First-principles data

HgGeSb₂ in R3m, No. 160, S-for-Sb substitution (S_Sb) (next to 3 Ge and 1 Hg), site fraction 1/14 | PBEsol | length of lattice vector a 4.575 Å | cell length c 21.62 Å | mean dopant–neighbour distance over the 4 closest atoms 2.854 Å | change in cell volume per atom -1.299 %
Cd3ZnTe4 in Cm | PBEsol | length of lattice vector a 16.68 Å | cell parameter along the b axis 4.494 Å | cell length c 7.779 Å | theoretical density 5.871 g/cc | average nearest-neighbor distance ⟨dNN⟩ 2.715 Å | conventional unit-cell parameter β 117.7 degrees
B2 ScCu in Pm3̄m, No. 221, (110)-oriented surface, 18.5 Å thick film | SevenNet-l3i5 (machine-learned potential) | surface energy per unit area 0.92 J/m2
NaSi₂ in P4₁32, No. 213, (001)-oriented surface, 4.8 Å thick film | PBE (remark: doubtful: it includes the strain energy of another functional's geometry) | surface energy per unit area 0.57 J/m2